Calculated properties

B3LYP-D4/C-PCM run on TS2 (aqueous Si–O cleavage by HF2⁻, Si(OH)F2-OSiH3 cluster model of SiO2), 1 further explicit water, etchant at 1 mol/L, associative path; at this point: Si-O breaks and H transfer finished: Si-O distance (bond to the leaving group) = 2.227 Å, magnitude of the imaginary frequency = 145 cm-1
B3LYP-D4/C-PCM run on first transition state in the aqueous cleavage of the Si-O bond of Si(OSi(OH)3)2F-OSi(OH)3 (a cluster model of SiO2) by HF2⁻, 3 further explicit waters, etchant at 1 mol/L, associative path; at this point: Si-F forms and H transfer finished: Si-O distance (bond to the leaving group) = 1.671 Å, magnitude of the imaginary frequency = 229 cm-1, Si-F distance (forming bond) = 2.203 Å, angle between the forming bond and the bond to the leaving group = 174 degrees
B3LYP-D4/C-PCM run on the second transition state in the aqueous cleavage of the Si-O bond of Si(OSiH3)(OH)2-OSiH3 (a cluster model of SiO2) by H3PO4 with H3O⁺, 3 further explicit waters, etchant at 1 mol/L, its parts already together, associative path; at this point: H transfer finished: Si-O distance (bond to the leaving group) = 1.834 Å, magnitude of the imaginary frequency = 551 cm-1
ωB97X-D3(BJ) run on CH3CH2OH + Si(OH)(OSiH3)3 → H2O + Si(OSiH3)3(OCH2CH3) transition state (gas phase), singlet path; second reactant: a molecular model of a lone silanol; surface modeled: silica finished: Si-O distance (forming bond) = 1.78 Å, Si-O Mayer bond order (forming bond) = 0.82
B3LYP-D4/C-PCM run on intermediate 1 in the scission of the Si-O bond of SiO2 (cluster model Si(OH)F2-OSiH3) by the HF2⁻ anion in an aqueous medium, 6 further explicit waters, etchant at 1 mol/L, associative path; at this point: adduct finished: Si-O distance (bond to the leaving group) = 1.675 Å
B3LYP-D4/C-PCM run on the second transition state in the aqueous cleavage of the Si-O bond of Si(OH)2-O in the ring Si(OH)2O(SiH2O)2 (a cluster model of strained SiO2) by water, 3 further explicit waters, in pure water, associative path; at this point: 2 H transfers finished: Si-O distance (bond to the leaving group) = 1.679 Å, magnitude of the imaginary frequency = 674 cm-1
ωB97X-D3(BJ) run on gas-phase reaction Si(OCH3)3(CH2CH2CH3) + cyclo[OSiH2OSiH2OSiH2] → Si(OCH3)2(CH2CH2CH3)(OSiH2OSiH2OSiH2OCH3), second reactant: a molecular model of a siloxane ring of three Si; surface modeled: silica finished: Si-O distance (broken bond, in the product) = 3.33 Å, Si-O Mayer bond order (broken bond, in the product) = 0.00, Si-O distance (new bond in the product) = 1.64 Å, Hirshfeld charge on the less positive Si at the reaction site in the product = 0.46 e, Hirshfeld charge on the more positive Si at the reaction site in the product = 0.53 e
B3LYP-D4/C-PCM run on first-formed intermediate in the aqueous reaction of HF with the SiO2 model cluster Si(OSiH3)2Cl-OSiH3 that cleaves the silicon–oxygen bond, 3 further explicit waters, etchant at 1 mol/L, associative path; at this point: adduct finished: Si-O distance (bond to the leaving group) = 1.639 Å, Si-F distance (new bond) = 1.742 Å, angle between the new bond and the bond to the leaving group = 92 degrees
B3LYP-D4/C-PCM run on third intermediate in the aqueous cleavage of the Si-O bond of SiF3-OSi(OH)3 (a cluster model of SiO2) by F⁻, 3 further explicit waters, etchant at 1 mol/L, associative path; at this point: adduct finished: Si-O distance (bond to the leaving group) = 2.023 Å
B3LYP-D4/C-PCM run on third transition state in the aqueous cleavage of the Si-O bond of Si(OSiH3)2(NH2)-OSiH3 (a cluster model of silicon oxynitride) by water (helped by H3PO4), 3 further explicit waters, etchant at 1 mol/L, associative path; at this point: Si-O breaks and H transfer finished: Si-O distance (bond to the leaving group) = 2.343 Å, magnitude of the imaginary frequency = 141 cm-1
B3LYP-D4/C-PCM run on TS2 (aqueous Si–O cleavage by HF2⁻, Si(OSiH3)(OH)2-OH cluster model of SiO2), 3 further explicit waters, etchant at 1 mol/L, associative path; at this point: 2 H transfers finished: Si-O distance (bond to the leaving group) = 1.772 Å, magnitude of the imaginary frequency = 607 cm-1
B3LYP-D4/C-PCM run on first intermediate in the aqueous cleavage of the Si-O bond of Si(OSiH3)(OH)2-OSiH3 (a cluster model of SiO2) by acetic acid, 3 further explicit waters, etchant at 1 mol/L, associative path; at this point: adduct finished: Si-O distance (bond to the leaving group) = 1.748 Å
B3LYP-D4/C-PCM run on the first transition state in the aqueous cleavage of the Si-O bond of Si(OH)2F-OSiH3 (a cluster model of SiO2) by OH⁻, 3 further explicit waters, etchant at 1 mol/L, associative path; at this point: Si-O forms and 2 H transfers finished: Si-O distance (bond to the leaving group) = 1.653 Å, magnitude of the imaginary frequency = 173 cm-1, Si-O distance (forming bond) = 2.121 Å, angle between the forming bond and the bond to the leaving group = 84 degrees
B3LYP-D4/C-PCM run on second intermediate in the aqueous cleavage of the Si-O bond of Si(OSiH3)(OH)2-OSiH3 (a cluster model of SiO2) by water (helped by F⁻), 3 further explicit waters, etchant at 1 mol/L, associative path; at this point: adduct finished: Si-O distance (bond to the leaving group) = 1.764 Å
B3LYP-D4/C-PCM run on TS2 of the aqueous SiF3-OSi(OH)3 + H2O reaction (Si–O cleavage, cluster model of SiO2), 3 further explicit waters, in pure water, associative path; at this point: H transfer finished: Si-O distance (bond to the leaving group) = 1.643 Å, magnitude of the imaginary frequency = 524 cm-1
B3LYP-D4/C-PCM run on first intermediate in the aqueous cleavage of the Si-O bond of Si(OSiH3)F2-OSiH3 (a cluster model of SiO2) by water (helped by H2SO4), 3 further explicit waters, etchant at 1 mol/L, its parts already together, associative path; at this point: adduct finished: Si-O distance (bond to the leaving group) = 1.662 Å
B3LYP-D4/C-PCM run on fourth transition state in the aqueous cleavage of the Si-O bond of SiF3-OGe(OH)3 (a cluster model of SiGe's oxide) by F⁻, 3 further explicit waters, etchant at 1 mol/L, associative path; at this point: Si-O breaks finished: Si-O distance (bond to the leaving group) = 2.611 Å, magnitude of the imaginary frequency = 47 cm-1
B3LYP-D4/C-PCM run on first transition state in the aqueous cleavage of the Si-O bond of Si(OH)3-OH by NH2O⁻, 3 further explicit waters, etchant at 1 mol/L, associative path; at this point: Si-O forms finished: Si-O distance (bond to the leaving group) = 1.706 Å, magnitude of the imaginary frequency = 169 cm-1, Si-O distance (forming bond) = 2.283 Å, angle between the forming bond and the bond to the leaving group = 178 degrees
B3LYP-D4/C-PCM run on first transition state for cleavage of the Si–O bond in the SiO2 cluster model Si(OH)F2-OSiH3 by H2PO4⁻ in aqueous solution, 3 further explicit waters, etchant at 1 mol/L, associative path; at this point: Si-O forms finished: Si-O distance (bond to the leaving group) = 1.620 Å, magnitude of the imaginary frequency = 149 cm-1, Si-O distance (forming bond) = 2.293 Å, angle between the forming bond and the bond to the leaving group = 82 degrees
B3LYP-D4/C-PCM run on the second transition state in the aqueous cleavage of the Si-O bond of Si(CH3)(OH)2-OSiH3 (a cluster model of a low-k organosilicate) by OH⁻, 3 further explicit waters, etchant at 1 mol/L, associative path; at this point: Si-O breaks finished: Si-O distance (bond to the leaving group) = 2.255 Å, magnitude of the imaginary frequency = 173 cm-1
B3LYP-D4/C-PCM run on intermediate in the aqueous cleavage of the Si-O bond of Si(OSiH3)2(CH3)-OSiH3 (a cluster model of a low-k organosilicate) by HF2⁻ with NH4⁺, 3 further explicit waters, etchant at 1 mol/L, its parts already together, associative path; at this point: adduct finished: Si-O distance (bond to the leaving group) = 1.693 Å, Si-F distance (new bond) = 1.776 Å, angle between the new bond and the bond to the leaving group = 88 degrees
B3LYP-D4/C-PCM run on first intermediate in the aqueous cleavage of the Si-O bond of SiF3-OB(OH)2 (a cluster model of borosilicate glass) by HF with H3O⁺, 3 further explicit waters, etchant at 1 mol/L, its parts already together, associative path; at this point: adduct finished: Si-O distance (bond to the leaving group) = 1.656 Å
ωB97X-D3(BJ) run on complex formed between Si(CH3)3(OCH3) and Si(OH)(OSiH3)3 before they react in the gas phase to yield Si(CH3)3(OSi(OSiH3)3) and CH3OH, singlet; second reactant: a molecular model of a lone silanol; surface modeled: silica finished: Si-O distance (bond that the reaction breaks) = 1.68 Å, Si-O Mayer bond order (bond that the reaction breaks) = 0.98, H-O distance (bond that the reaction breaks) = 0.98 Å, H-O Mayer bond order (bond that the reaction breaks) = 0.90, Si-O distance (bond that the reaction forms) = 3.79 Å, Si-O Mayer bond order (bond that the reaction forms) = 0.00
B3LYP-D4/C-PCM run on aqueous-phase Si(CH3)(OH)2-OH, unreacted, with the bond to be attacked shown as a dash finished: Si-O distance (bond to the leaving group) = 1.651 Å